First-principles data

| crystal | symmetry | case | theory | remark | result |
|---|---|---|---|---|---|
| ferroelectric orthorhombic HfO2 | - | Sr_Hf-Sr_Hf pair, charge -1, spin 1/2, about C1 symmetry, nucleus: Hf with 7 O at 2.02 to 2.29 Å, 3.99 Å from the atom with the most spin | DD-PBE0 on HSE06 geometries | the electron may be partly the host's own | Voronoi spin population of the atom 0.011 electrons |
| vacuum-separated ZrO2 (100) slab containing 6 cation planes and constructed from the non-centrosymmetric orthorhombic structure (space group Pca2_1) | - | polar along c, 1×2 lateral cell, bare faces, 1 Ba for Zr with 1 O vacancy per 51 Å², dopants in the innermost layers | r²SCAN+rVV10 | not checked against measurements | average bond-vector distortion on doping, cation layer 1 from the surface, two-face average 0.09 Å; average bond-vector distortion on doping, cation layer 2 from the surface, two-face average 0.17 Å; average bond-vector distortion on doping, cation layer 3 from the surface, two-face average 0.30 Å |
| low quartz (SiO2) | - | C_O-Ge_Si pair, ground-state structure at each charge state q | DD-r²SCAN | the supercell may bias an open shell's anisotropy; not checked against measurements | lowest principal elastic dipole moment at charge 0 (positive sign: defect expands the lattice) -0.5 eV; middle principal value of the elastic dipole tensor Pij at q = 0 (positive = expands the crystal) 1.4 eV; largest principal value of the elastic dipole tensor in charge state 0 (positive for lattice expansion) 8.8 eV |
| alpha-Al2O3 | R-3c | Si on Al's site next to Y on Al's site, charge 0, spin 1/2, about C3 symmetry, nucleus: Y with 6 O at 2.14 to 2.17 Å, part of the defect, 2.78 Å from the atom with the most spin | DD-PBE0 on HSE06 geometries | this charge is never the stable one | Voronoi spin population of the atom 0.057 electrons |
| proton dissociation step [La(C4H5O6)(H2O)7]^2+ <=> [La(C4H4O6)(H2O)7]^+ + H^+ in water | - | ligand, in any protonation state: L-tartrate | ωB97M-V/SMD//B3LYP-D4 with no outer waters and a literature proton hydration energy | this method missed its lab check; the method's mean absolute error on like measurements is 4.1 log units | acid ionization constant (pK_a) at 25 °C -2.2; standard reaction Gibbs energy at 25 °C -12.8 kJ/mol |
| surface-hydroxylated anatase TiO2(001) (4.7 OH_t/nm²) | - | N atom (in C10H31N5Ta; bonded to 2 C and Ta; one of 4 alike) of reacted Ta(NMe2)5 (turned into C10H31N5Ta (with H from the slab, on O)), 0.78 nm⁻² coverage | r²SCAN ΔSCF on r²SCAN+rVV10 geometries | not checked against measurements; the real surface's full reconstruction is left out; other products may be lower | shift of the N 1s binding energy relative to N bonded to 2 C and Ta in gaseous Ta(NMe2)5, mean over 5 alike atoms -0.01 eV; ground-state (initial-state) contribution to the N 1s binding-energy shift relative to N bonded to 2 C and Ta in gaseous Ta(NMe2)5, averaged over 5 such atoms 0.90 eV; final-state (screening) part of the N 1s shift relative to N bonded to 2 C and Ta in gaseous Ta(NMe2)5, a mean over 5 such atoms -0.91 eV |
| Si–N bond cleavage in Si(NH2)2F-NHSiH3 (a silicon nitride cluster model) by HF2⁻ with NH4⁺ in aqueous solution | - | explicit solvation by 3 extra waters, 1 molar etchant in preassociated form, associative channel, distinct from the lowest channel identified | r²SCAN-D4/SMD//B3LYP-D4 | this method missed its lab check; ωB97M-V's Si-N barriers are far below those from measured etch rates | maximum Gibbs energy rise from the reactants or any minimum to a later transition state at 25 °C 59.6 kJ/mol |
| clean (-111)-oriented monoclinic ZrO2 surface | - | N atom (in C4H10N; bonded to 2 C, and to Zr of the surface) of reacted Ta(NtBu)(NEt2)3 (split into C12H29N3Ta (on O and Zr) and C4H10N (on Zr)), 0.56 nm⁻² coverage | r²SCAN ΔSCF on r²SCAN+rVV10 geometries | its lab check passed, but had no case like this; other products may be lower | N 1s core-level binding energy (CLBE, from the surface's pre-adsorption vacuum level, aligned to one measured peak) 402.11 eV |
| protolytic equilibrium [WOCl(OH)2(H2O)2] ⇌ [WOCl(OH)3(H2O)]⁻ + H⁺ in aqueous medium | - | - | LC-ωPBE-D3(BJ)/SMD//B3LYP-D4 with no outer waters and a literature proton hydration energy | the same calculation in ωB97M-V/SMD missed its lab check; the method's mean absolute error on like measurements is 4.1 log units | acid ionization constant (pK_a) at 25 °C 3.5 |
| tetragonal (P42/nmc) Hf0.5Zr0.5O2 with uncompensated O vacancies on 3.12% of the O sites | - | epitaxial constraint: polar phase (001), biaxial strain -2%, orientation of lowest energy for this phase, 1 SQS, Hf16Zr16O62 | r²SCAN+rVV10 | - | mean Bader charge on Hf atoms 2.73 e; mean Bader charge on Zr atoms 2.55 e; mean Bader charge on O atoms -1.36 e |
| amorphous InGaO_x (In/Ga = 3/1) | - | O atom (neighbours Ga at 1.98 Å (which has 4 O), In at 2.15 Å (5 O), In at 2.22 Å (5 O), In at 2.27 Å (5 O); 2.7 Å from the defect) at an O vacancy (charge 0; the missing O was bonded to 4 In; nearest metals In at 1.5 Å, In at 2.2 Å, In at 2.2 Å, In at 2.5 Å and In at 3.7 Å) | HSE06 on r²SCAN geometries | such values missed their lab check; a learned potential made the glass | ¹⁷O quadrupole coupling constant (C_Q) 2.40 MHz; EFG asymmetry parameter η 0.14 |
| an extra Mo atom in amorphous ZrO2 | - | Fermi level at mid-gap | r²SCAN+rVV10 on r²SCAN geometries | not checked against measurements; a learned potential made the glass | energetically favoured charge state 4 e |
| hexagonal La2O3 | P-3m1 | N on O's site next to Si on La's site, charge +2, on the O site with 4 La at 2.37 to 2.45 Å, atom: O with 1 N at 1.54 Å and 5 La at 2.62 to 2.94 Å, 1.5 Å from the defect | r²SCAN | - | ground-state Bader charge of O -0.96 e; Δq_Bader(O) relative to the pristine bulk 0.48 e |
| amorphous In-Ga-Zn-O (In:Ga:Zn = 2:1:3) | - | Zn atom (bonded to 4 O; 3.66 Å from the defect) at an O vacancy holding one H (charge -1; as H on metal; the missing O was bonded to 2 In and 2 Zn; nearest metals In at 2.2 Å, In at 2.3 Å, Zn at 2.4 Å, Ga at 2.9 Å and Zn at 3.0 Å) | HSE06 on r²SCAN geometries | such values missed their lab check; a learned potential made the glass; it may ionize in a larger cell; metals trap two of the electrons, and in HSE06 such forms are almost never as stable as charge +1 | ⁶⁷Zn quadrupolar coupling constant C_Q -27.0 MHz |
| bare Ni(111) | - | ordered monolayer of the phosphonic acid C11H25O3P (R-PO(OH)2 → RPO3H* + ½ H2, R = undecyl), 3.85 molecules per nm², 1 per cell | rev-vdW-DF2 | not checked against measurements; uncertain by about 0.2 μB | spin moment change Δms of the FM slab on coating 0.2 μB per molecule |
| clean GaN(10-10) | - | surface Ga atom (bonded to 3 N, and to C of the adsorbate; 0.1 Å below the adsorbate-free surface's top heavy atom) beside intact adsorbed acetylacetone (enol), 1.01 nm⁻² coverage | r²SCAN+rVV10 | at best metastable, as a reacted form is lower | distance from Ga to its nearest bonded N neighbour 1.90 Å; longest Ga–N bond length 1.97 Å; d(Ga–C_ads) 2.08 Å |
| Cl_O-doped α-Ga2O3 (R-3c) at 2.08% O-site occupancy (1.3×10^21 cm^-3) | - | periodically doped with neutral impurities, r2SCAN cell parameters from before doping, excluding SOC | r²SCAN | the same calculation in HSE06 missed its lab check | electron optical mass (pristine host, rigid-band model, same carrier concentration) 0.438 m₀; unscreened Drude plasma frequency of the pure host with equivalent rigid-band electron doping 2.02 eV |
| amorphous InGaZnO4 cooled from the melt at 270 K/ps | - | O atom (of a hydroxyl; neighbours Ga at 1.85 Å (which has 4 O), Ga at 1.99 Å (5 O); H at 0.982 Å; 0.98 Å from the defect) at interstitial H (charge +1; as a hydroxyl; nearest metals Ga at 2.3 Å, Zn at 2.5 Å, Zn at 2.6 Å, Ga at 2.6 Å and Zn at 2.8 Å), broadening width 1 eV, energies corrected to reproduce the experimental peak in ZnO | r²SCAN with a full core hole | not checked against measurements; a learned potential made the glass; includes a lasting rearrangement of the glass | O K-edge absorption intensity at the top of peak 1 of 4 (as a cross section) 1.21 Mb; maximum cross-section σ_max of O K-edge absorption peak 2 of 4 1.06 Mb; peak absorption cross section σ_peak at the oxygen K edge (3rd peak out of 4) 0.57 Mb; oxygen K-edge X-ray absorption cross section at peak 4 of 4 0.57 Mb |
| amorphous In-Ga-Zn oxide (In:Ga:Zn = 1:1:4) | - | O atom (bonded to 1 Ga and 3 Zn; 3.59 Å from the defect) at an O vacancy (charge 0; the missing O was bonded to 3 Zn; nearest metals Zn at 1.6 Å, Zn at 1.7 Å, Zn at 2.1 Å, Zn at 3.0 Å and Zn at 3.0 Å) | HSE06 on r²SCAN geometries | such values missed their lab check; a learned potential made the glass | ¹⁷O quadrupole coupling constant (C_Q) 4.23 MHz |
| Ge(111) whose top-layer Ge atoms each carry one H | - | etch step (*Ge)SiH2Cl + H(g) → *Ge• + SiH3Cl(g) (H• breaking the last Si-Ge back bond, from the Si side), surface area of 1.25 nm² per cell | HSE06-D3(BJ)//r²SCAN+rVV10 with a CCSD(T) cluster correction | not checked against measurements | E_ads before reaction (negative = bound) -0.01 eV; overall reaction energy, separated reactants to separated products -1.02 eV; final-state energy before desorption, relative to the separated reactants -1.34 eV; desorption energy of the product molecule 0.32 eV |
| missing O atom with F added, near the boundary of amorphous La2O3 on amorphous SiO2 | - | z = 2.4 Å into amorphous La2O3, with z = 0 at interface 1 | r²SCAN | one site in one model; a lower electronic state wasn't relaxed; includes a wider rearrangement of the stack; not checked against measurements | binding energy versus interstitial F 5.2 Å into amorphous La2O3, positive if bound, n-type limit with EF at the a-La2O3 CBM -0.26 eV |
| As vacancy near the interface of Al2O3 on cation-terminated In0.5Ga0.5As(001) | - | depth 4.9 Å into In0.5Ga0.5As from interface 1 (top cation-terminated In0.5Ga0.5As(001)/Al2O3 interface), bonded to 2 Ga and 2 In | r²SCAN | one site in one model; the defect moves or rebonds away from this site; includes a wider rearrangement of the stack; the same calculation in HSE06 missed its lab check | effective correlation energy U_eff at charge state -2 0.01 eV |
| 4H-SiC | - | Ru_i defect, spin magnetic moments of 1 and 0 μB in charge states -1 and -2, respectively | DD-r²SCAN | such values missed their lab check | relaxation energy in charge state -1, from the equilibrium geometry of charge state -2 0.53 eV; S (q = -1, from the q = -2 geometry) 17; ħΩ (charge -1, -1/-2 configuration coordinate) 27 meV; relaxation energy in charge state -2, from the equilibrium geometry of charge state -1 0.60 eV; S (q = -2, from the q = -1 geometry) 15; ħΩ (charge -2, -1/-2 configuration coordinate) 35 meV |
| C_i near the SiO2/4H-SiC(11-20) interface | - | in SiO2 (amorphous), d = 2.5 Å from interface 2, bonded neighbours 2 O + 1 Si and 2 O + 1 Si in charge states +2 and -2, respectively | HISS | one site in one model; includes a wider rearrangement of the stack; its rebonding leaves an atom further out short of a bond; the same calculation in HSE06 missed its lab check | effective correlation energy U_eff at charge state -1 0.64 eV |
| C | Fd-3m | W on C's site, charge +2, W relaxed off the site | PBEsol (partly with r²SCAN force constants) + T-matrix | not checked against measurements; from a small supercell, whose images affect the defect strongly | lowest resonance frequency in phonon scattering from the phase shifts, including broad resonances 5.3 THz |
| aqueous cleavage of the Si-Si bond of SiF-Si at a corner of a ten-atom silicon cage capped with H, as on a (111) face (a cluster model of silicon), by OH⁻ with N(CH3)4⁺ | - | 1 M pre-complexed etchant, +3 explicit H2O, associative route | ωB97M-V/C-PCM//B3LYP-D4 | this method missed its lab check | maximum Gibbs energy rise from the reactants or any minimum to a later transition state at 25 °C 40.9 kJ/mol; common logarithm of the transition-state theory (TST) rate per bond per second with 1 molar pre-associated etchant at 25 °C 5.6 |
| zinc-blende GeSi | F-43m | W on Si's site, ordered model, charge -1, 1 unpaired electron, no free-carrier scattering, 1e20 defects/cm³ | r²SCAN + T-matrix and Boltzmann transport | this method missed its lab check on dopants that give free carriers; leaves out scattering by the defect's spin or reorientation; the real, disordered material conducts heat much less well; the force constants are rough; sensitive to a small gap between the defect's levels | κph at 300 K for a 20 nm phonon-boundary scattering length 7.06 W/mK; κph at 300 K for a 100 nm phonon-boundary scattering length 12.9 W/mK; κph at 300 K for a 1000 nm phonon-boundary scattering length 19.9 W/mK |
| amorphous In-Zn oxide (In:Zn = 5:1) | - | In atom (bonded to 6 O; 3.83 Å from the defect) at an O vacancy (charge +2; the missing O was bonded to 3 In and 1 Zn; nearest metals Zn at 1.3 Å, In at 2.3 Å, In at 2.4 Å, In at 2.9 Å and Zn at 3.2 Å) | LAK on r²SCAN geometries | such values missed their lab check, which had only other elements; a learned potential made the glass; includes a lasting rearrangement of the glass | indium-115 quadrupolar coupling C_Q 164 MHz |
| fifth transition state in the aqueous cleavage of the Si-N bond of Si(NHSiH3)(NH2)2-NHSiH3 (a cluster model of silicon nitride) by HF2⁻ with NH4⁺ | - | 3 further explicit waters, etchant at 1 mol/L, its parts already together, associative path; at this point: H transfer | ωB97M-V/SMD//B3LYP-D4 | - | WBI of the Si–N bond to the leaving group 0.45; partial charge on the central Si from IAO population analysis 1.79 e; IAO atomic charge on the departing N atom -0.95 e |
| O vacancy close to the Ge(110)/GeO2 interface | - | 3.3 Å from interface 1 in a-GeO2, coordinated by 2 Ge | r²SCAN | one site in one model; shallow levels aren't counted | q for all EF within the Ge band gap 0.00 e |
| the reaction Ni(CH3C(O)CHC(CH2)O)* → Ni* + CH3C(O)CHC(CH2)O* on Ni/Si-terminated NiSi(010) (axes b < a < c) | - | - | optB88-vdW//rev-vdW-DF2 | this method puts whole depositions too far uphill | reaction energy with each species adsorbed separately -0.87 eV |
| transition state of the gas-phase ligand exchange Rh(hfac)(CO)2 + SiH2Cl2 → RhCl(CO)2 + SiH2ClOC(CF3)(CHC(CF3)(O)) | - | singlet path; hfac: hexafluoroacetylacetonate | ωB97X-D3(BJ) | - | forming Si–O bond length 1.82 Å; Mayer bond order (MBO) of the Si–O bond being formed 0.64 |